First-principles data

Crystal & Space group & Functional & Result \\
\hline
Mo$_{2}$Co$_{3}$Si Laves phase & - & r²SCAN & states at the Fermi level per eV per atom of its element (Mo 4d) 1.14; states at the Fermi level per eV per atom of its element (Co 3d) 1.05; states at the Fermi level per eV per atom of its element (Si 3p) 0.15 \\
ScHfCu$_{4}$ & P4/mmm & r²SCAN & interband ε2 (0.5 eV) 20; interband ε2 (0.75 eV) 18; interband ε2 (1 eV) 23; interband ε2 (1.25 eV) 19; interband ε2 (1.5 eV) 18; interband ε2 (2 eV) 21 \\
Ba4PdIn & P21/m & r²SCAN & electrons per atom (filled shells, Ba 5p) 6.0; band centre from the Fermi level (filled shells, Ba 5p) -14.44 eV; electrons per atom (filled shells, Pd 4d) 9.7; band centre from the Fermi level (filled shells, Pd 4d) -2.83 eV; electrons per atom (filled shells, In 5s) 1.7; band centre from the Fermi level (filled shells, In 5s) -4.89 eV \\
BaMg2Ru2O7 & I4/mmm & r²SCAN & electrons per atom (filled shells, Ba 5p) 5.9; band centre from the Fermi level (filled shells, Ba 5p) -12.36 eV; electrons per atom (filled shells, Ru 4d) 5.9; band centre from the Fermi level (filled shells, Ru 4d) -4.11 eV; electrons per atom (filled shells, O 2p) 5.1; band centre from the Fermi level (filled shells, O 2p) -4.45 eV \\
Sr$_{2}$ZnSi$_{3}$ & Fmmm & r²SCAN & elastic constant (C11) 154 GPa; elastic constant (C12) 23.5 GPa; elastic constant (C13) 40.7 GPa; elastic constant (C22) 94.6 GPa; elastic constant (C23) 25.4 GPa; elastic constant (C33) 154 GPa \\
Eu$_{2}$PdSi$_{3}$ & P6/mmm & r²SCAN & shear modulus 52.3 GPa; Young's modulus 128 GPa; Poisson ratio 0.22; density 6.40 g/cm³; hydrostatic bulk modulus 72.0 GPa; universal anisotropy index 0.44 \\
TiPdCu & I4mm & r²SCAN & quadrupole coupling size (Pd) 73.5 MHz; highest NQR line (Pd) 22.1 MHz; field gradient Vzz (Cu) -1.84 ×10²¹ V/m²; field gradient's asymmetry (Cu) 0.00; quadrupole coupling size (Cu) 9.81 MHz; highest NQR line (Cu) 4.91 MHz \\
YVO$_{3}$ & Imma & r2SCAN+U & mean electron effective mass 4.30 electron masses \\